Calculated properties

At the TM level, Na2YLiI5Br (space group P1) shows a calculated band gap of 3.5 eV. According to HSEsol+SOC, La3In2 (space group Immm) has a volume of 31 Å³ per atom. At the r2SCAN level, IrRh3Cu (space group Cm) shows a density of states within about 0.4 eV of the Fermi level of 1.105 states/eV per atom and a highest zone-centre vibration of the computed cell of 223.7 cm⁻¹. According to PBEsol, Ta4CoCuAl4 (space group Amm2) has a formation energy of -0.2 eV per atom. At the r2SCAN level, Sr4ZnMg (space group P4/mmm) shows a density of 3.025 g/cm³, a mean distance to the nearest neighbour of 3.501 Å, a lattice constant a of 4.058 Å, a lattice constant c of 14.67 Å and a mean distance from the Mg site to its 8 nearest neighbours of 3.595 Å. According to PBEsol, Ti4FeNi (space group P4/mmm) has a lowest optical phonon at the zone centre (negative if imaginary) of 103.5 cm⁻¹. At the LDA (VWN) level, PtNi2Zn (space group I-4m2) shows a density of states within about 0.2 eV of the Fermi level of 1.260 states/eV per atom, a mean Fermi velocity of 2.039 10⁵ m/s, a spin polarisation near the Fermi level of -46.37 % and a largest spin moment on one atom of 0.452 μB. According to r2SCAN, ScTaO4 (space group Cmmm) (remark: doubtful) has an electron effective mass of 0.87 electron masses. According to r2SCAN, ZnO2 (space group Pa-3) (-1.5% biaxial strain in the (001) plane) has a lowest optical phonon at the zone centre (negative if imaginary) of 125.4 cm⁻¹, a mean electronic relative permittivity of 3.788 and a long-wavelength refractive index (mean over directions) of 1.946. At the r²SCAN+SOC level, NaSr2LaSe4 (space group P2/m) shows a formation energy of -2.2 eV per atom. At the LDA level, Pb3SeTe2 (space group Immm) ((001) plane strained biaxially by -1%) shows an energy relative to the unstrained cell of 1.982 meV/atom and a mean in-plane stress, positive in tension of -1.049 GPa. At the HSE06 level, MgZn2CdTeSSe2 (space group Pm) shows a highest zone-centre vibration of the computed cell of 299.6 cm⁻¹ and an energy of mixing from MgZn2CdS2Se2 and MgZn2CdTe2Se2 in the Pm structure of 19.84 meV/atom. According to PBEsol, Nb2Ta (space group C2/m) has a volume of 18 Å³ per atom. According to rVV10, SnCdSeTe (space group P63mc) has a volume of 35 Å³ per atom. At the PBEsol level, Y4SbS3 (space group Cmmm) shows a formation energy of -1.9 eV per atom. At the HSE06 level, CuSc2ZrO (space group P4/mmm) shows a volume of 16 Å³ per atom. According to r2SCAN, HgGeO3 (space group R-3c) has a formation energy of -1.1 eV per atom. At the HSE06 level, YAgP (space group P-6m2) shows a lowest optical phonon at the zone centre (negative if imaginary) of 70.65 cm⁻¹. At the HSE06 level, HfSe (space group P-6m2) (on the lattice of TiSe) shows a density of states within about 0.2 eV of the Fermi level of 0.059 states/eV per atom. According to PET-MAD-S 1.6 (machine-learned potential), Pb4CdS5 (space group R-3m) has a volume of 25 Å³ per atom. At the r²SCAN+rVV10 level, Ga4PAsSb2 (space group R3m) (external pressure of 1.5 GPa) shows a volume of 24 Å³ per atom. At the optB86b-vdW level, RbMgSbI6 (space group P312) (at 2 GPa) shows a calculated smallest direct gap of 2.332 eV. At the r2SCAN level, α-cristobalite SiO2 ((001) plane strained biaxially by +0.5%) shows a lowest optical phonon at the zone centre (negative if imaginary) of 52.68 cm⁻¹. At the mBEEF level, CeZrPd2Sb2 (space group C2/m) ([11-20] axis strained uniaxially by +3%) shows a largest spin moment on one atom of 1.014 μB. At the HISS level, Al3GaP2AsSb (space group Pmm2) shows a longitudinal speed of sound in a polycrystal of 6.246 km/s, a transverse speed of sound in a polycrystal of 3.608 km/s and an elastic Debye temperature of 420.6 K. According to PBEsol, AgNS3 (space group R3m) has a volume of 19 Å³ per atom. According to r2SCAN, Ca3NF3 (space group P21/m) has a lowest optical phonon at the zone centre (negative if imaginary) of 82.72 cm⁻¹. At the PBEsol level, ScAl3N4 (space group Amm2) (remark: doubtful: the cell and its end members may not have kept one structure) shows an energy of mixing from AlN and ScN in the P42/mnm structure of 65.92 meV/atom. According to TPSS, Mg4As2O (space group I4/mmm) has a formation energy of -1.3 eV per atom. According to r2SCAN, CsRb5Au2Br4 (space group C2/m) ((001) plane strained biaxially by -1%) has a lowest optical phonon at the zone centre (negative if imaginary) of 32.91 cm⁻¹, a mean electronic relative permittivity of 2.796 and a long-wavelength refractive index (mean over directions) of 1.672. At the BEEF-vdW level, Co2NiAl (space group P4/mmm) (at 12 GPa) shows a lowest optical phonon at the zone centre (negative if imaginary) of 201.1 cm⁻¹. At the rVV10 level, NiAl2S4 (space group C2/m) (at the lattice parameters of NiGa2S4) shows a magnetic moment of 0.0 μB per atom.